{"compound": "Br1 Ni1 O3 Sr2", "space_group": "No. 129", "system": "fixed Sr₂NiO₃Cl cell", "method": "r2SCAN meta-GGA", "density of states within about 0.4 eV of the Fermi level [states/eV per atom]": 0.246, "spin polarisation near the Fermi level [%]": 61.04, "shear modulus (Hill average) [GPa]": 50.89, "Young's modulus (Hill average) [GPa]": 128.6, "elastic constant C11 [GPa]": 179.6, "elastic constant C12 [GPa]": 80.49}
{"compound": "Mo1 O8 Ru1 W1", "space_group": "No. 8", "method": "r2SCAN meta-GGA", "density of states within about 0.4 eV of the Fermi level [states/eV per atom]": 0.215}